Calculated properties

## free-standing (001) slab of polar orthorhombic (Pca21) HfO2 with 6 cation layers, silicon substituted for hafnium in the surface cation layer on the negative polar side, 1 per 52 Å² (1×2) cell, each cell with 2 OH⁻ added on the positive side and 2 H⁺ on the negative, polar axis along c
one-shot HSE06 on r²SCAN+rVV10 orbitals and geometries results
remark: the same calculation in r2SCAN+rVV10 missed its lab check; includes a lasting rearrangement of the host
segregation energy relative to the film center (negative = favorable): -2.426 eV per Si

## a free-standing (-111) film of 6 cation layers cut from monoclinic (P21/c) Hf0.5Zr0.5O2, Hf and Zr in alternate planes, bare, doped with 1 Si for Hf per 44 Å² cell, dopants in the outermost cation layer
LDA on r²SCAN+rVV10 geometries results
remark: the same calculation in r2SCAN+rVV10 missed its lab check
segregation energy relative to the film center (negative = favorable): -1.105 eV per Si

## a free-standing (-111) film of 6 cation layers cut from monoclinic (P21/c) ZrO2, bare, doped with 1 Si for Zr per 44 Å² cell, dopants in the second cation layer
LDA on r²SCAN+rVV10 geometries results
remark: the same calculation in r2SCAN+rVV10 missed its lab check
segregation energy relative to the film center (negative = favorable): -0.169 eV per Si